Calculated properties

Compound & Symmetry & System & Functional & Remark & Result & lab value \\
\hline
rhombohedral CoCu$_{3}$ & #166 & - & r2SCAN meta-GGA & - & volume 11.3 Å³ per atom & - \\
monoclinic Fe$_{5}$Ga$_{3}$Ge$_{2}$(110) slab & #12 & - & r2SCAN meta-GGA & - & work function 4.38 eV & - \\
trigonal NiTiTeO6 & P-31c & - & r²SCAN+U & - & density 5.56 g/cm³; energy above competing phases 56 meV/atom & - \\
orthorhombic Ho$_{4}$O$_{4}$S$_{3}$(100) slab & #38 & against: Si & r²SCAN+rVV10 & a learned potential puts a cut that couldn't be used 0.09 J/m² lower; 4f levels left out & semilocal ionisation energy 5.28 eV; semilocal electron affinity 2.94 eV & - \\
zinc-blende BePo & F-43m & (110) surface & band alignment in G0W0 (on r²SCAN's bands) & - & electron affinity by G0W0 3.06 eV; barrier for holes from rutile TiO2 by G0W0 -2.49 eV; limiting barrier from rutile TiO2 by G0W0 -2.49 eV; barrier for electrons from rutile TiO2 by G0W0 at the most stable face 1.73 eV & - \\
YS2 & C2/m & - & r2SCAN meta-GGA & - & density 3.69 g/cm³; energy above competing phases 3 meV/atom; cohesive energy 5.35 eV/atom & YS2 (phase not stated): density = 4.25 g/cm³ \\
Be8Sn7SiAs12P4 & P1 & (001) surface & r2SCAN meta-GGA & may be polar & surface energy 0.94 J/m² & - \\
triclinic Ag$_{16}$Cd$_{7}$Ge$_{8}$WTe$_{8}$Se$_{24}$ & #1 & - & r²SCAN+rVV10 & - & shear modulus 11 GPa; Young's modulus 29 GPa & - \\
tetragonal MgGa$_{2}$GeN$_{4}$ & #121 & - & r²SCAN+rVV10 & - & formation energy -0.72 eV per atom & - \\
cubic ThAl$_{3}$ & #221 & - & r2SCAN meta-GGA & - & bulk modulus 83 GPa & - \\
InSiS3 & P-31m & - & r²SCAN+rVV10 & - & density 3.64 g/cm³; energy above competing phases -1 meV/atom; cohesive energy 4.06 eV/atom & - \\
Tl3TaTe4 & I-43m & - & r2SCAN meta-GGA & - & net magnetic moment 0.00 μB per atom & - \\
triclinic Li$_{8}$Ta$_{7}$WO$_{24}$ & #1 & - & r2SCAN meta-GGA & - & density 7.68 g/cm³; energy above competing phases 124 meV/atom; cohesive energy 6.36 eV/atom & - \\
tetragonal TbMo$_{2}$Al$_{4}$ & #139 & - & r2SCAN meta-GGA & - & density 6.32 g/cm³; energy above competing phases 13 meV/atom; states at Fermi level 0.46 per eV per atom & - \\
monoclinic CuTaO$_{3}$ & #12 & - & HSEsol & - & formation energy -2.23 eV per atom & - \\
orthorhombic Ho$_{2}$IrGe & #38 & - & r2SCAN meta-GGA & - & volume 21.7 Å³ per atom & - \\
orthorhombic Bi$_{4}$O$_{4}$Se$_{3}$ & #38 & - & HSE06 hybrid DFT & - & volume 19.7 Å³ per atom & - \\
tetragonal yttrium oxyfluoride & - & Sr$_{\mathrm{Y}}$ & r²SCAN, against HSE06's band edges & - & defect's acceptor level, above the valence-band top 1.39 eV; defect's deepest level, from the nearer band edge 1.39 eV; peak of the defect's emission 3.59 eV; defect's classical barrier to capture 1.95 eV & - \\
tetragonal Mg$_{24}$Zn$_{7}$MoTe$_{32}$ & #111 & - & r²SCAN+rVV10 & - & shear modulus 14 GPa; Young's modulus 37 GPa & - \\
tetragonal Sc$_{2}$AuZn(100) slab & #123 & - & r²SCAN+rVV10 & - & surface energy 1.57 J/m² & - \\
tetragonal Al$_{2}$SbP & #122 & - & HSE06 hybrid DFT & - & calculated least direct gap 1.80 eV; calculated band gap with spin-orbit coupling 1.70 eV & - \\
orthorhombic Sc3MnC4 & Immm & - & r2SCAN meta-GGA & - & volume 11.4 Å³ per atom & - \\
ZnRuO4 & P2/c & - & r2SCAN meta-GGA & - & share of the equilibrium shape on its main form of face 23.5 %; mean surface energy of the equilibrium shape 0.67 J/m²; formation energy of a 5 nm particle -1.067 eV per atom; sphericity of the equilibrium shape 0.91 & - \\
monoclinic Zr$_{4}$Cu$_{2}$In$_{5}$(100) slab & #10 & - & r2SCAN meta-GGA & on the first side of (100), next to Zr & barrier to splitting adsorbed H2 in r2SCAN 0.25 eV; transition-state energy for splitting H2 in r2SCAN -0.07 eV & - \\
TlGaTe2 & I4/mcm & (110) surface & r2SCAN meta-GGA & may be polar & surface energy 0.46 J/m² & - \\
orthorhombic K$_{2}$MoF$_{5}$ & #19 & - & r²SCAN+U & - & bulk modulus 32 GPa & - \\
AlB2-type zirconium diboride & #191 & - & DFT (PBEsol) & - & shear modulus 243 GPa; Young's modulus 552 GPa & shear modulus = 221.2 GPa, Young's modulus = 503 GPa (297 K) \\
Ca7GeRu16O48 & P31m & - & HSE06 hybrid DFT & - & calculated band gap 1.48 eV & - \\
TeO2 & P43212 & - & r²SCAN+rVV10 & - & net magnetic moment 0.00 μB per atom & - \\
hexagonal Y$_{4}$SnN$_{3}$ & #194 & neutral Va$_{\mathrm{N}}$, in the nitrogen-rich limit & r²SCAN+rVV10 & - & formation energy 4.80 eV & - \\
La3GaO6 & Cmc21 & - & r2SCAN meta-GGA & - & static dielectric constant 17.2 & - \\
trigonal SbTe$_{2}$(11$\bar{2}$1) slab & #164 & - & r²SCAN+D4 & - & surface energy 0.21 J/m² & - \\